SOGGA gives Ta2MoAl8Ni (P3m1) a density of states within about 0.4 eV of the Fermi level of 0.328 states/eV per atom.
DFT-LDA predicts that RhCuF6 (Cm) has a density of states within about 0.4 eV of the Fermi level of 0.645 states/eV per atom, a spin polarisation near the Fermi level of -40.25 % and a largest spin moment on one atom of 0.791 μB.
rev-vdW-DF2 gives GeSi2C3 (P3m1) an energy of formation of 0.52 eV/atom.
GW (G0W0 from PBEsol) gives GeCl2F3I (Cmce) a calculated band gap of 4.49 eV.
r2SCAN+D3(BJ) predicts that C6Br6 (P21/c) has a shear modulus (Hill average) of 6.39 GPa, a Young's modulus (Hill average) of 16.27 GPa and a Poisson's ratio (Hill average) of 0.274.
DFT (PBEsol) predicts that Rb2HgF6 (Fm-3m) (+0.8% uniaxial strain along [001]) has a volume of 18.0 Å³/atom.
PBEsol+SOC predicts that Mg2Sc2Cu (I4/mmm) has a density of states within about 0.2 eV of the Fermi level of 0.850 states/eV per atom.
r2SCAN+D3(BJ) predicts that ordered Al0.25Ga0.75SBr (Cm) has an energy of formation of -1.12 eV/atom.
SOGGA predicts that Pb2O3 (P21/c) has a calculated smallest direct gap of 1.326 eV.
rev-vdW-DF2 gives CuInSb (I4mm) (remark: doubtful: it includes the strain energy of another functional's geometry) an energy of formation of 0.21 eV/atom.
PET-OMat-S (machine-learned potential) gives Ti2MnIr2PdAl2 (P-4m2) a volume of 14.1 Å³/atom.
SOGGA predicts that SrAg3 (P63/mmc) (remark: doubtful) has a density of states within about 0.2 eV of the Fermi level of 0.330 states/eV per atom.
DFT (PBEsol) predicts that WNbSi4C6 (P3m1) has a volume of 11.3 Å³/atom.
PBEsol+U predicts that Rb2FeO4 (Cmcm) (moments aligned ferromagnetically) has a largest spin moment on one atom of 1.457 μB.
DFT (PBEsol) predicts that Ba2Al2O5 (P4/mmm) (at 20 gigapascals) has a calculated band gap of 1.03 eV.
GFN1-xTB (tight binding) gives ordered PtSe0.125S0.875 (P1) (uniaxial strain ∥ [010]: -1.6%) an energy relative to the unstrained cell of 0.576 meV/atom and a uniaxial stress, positive in tension of -0.606 GPa.